According to DFT-PBEsol, tetragonal moly disilicide [I4/mmm] (C11b phase, pure shear stress on the (011) plane in the [100] direction) (remark: past the first instability in r2SCAN) has a true (Cauchy) shear stress when sheared by 17.5% of 27.4 GPa, a true (Cauchy) shear stress when sheared by 18.5% of 27.6 GPa, a true (Cauchy) shear stress when sheared by 19.2% of 27.6 GPa, a true (Cauchy) shear stress when sheared by 20.1% of 27.0 GPa and a true (Cauchy) shear stress when sheared by 21% of 26.2 GPa.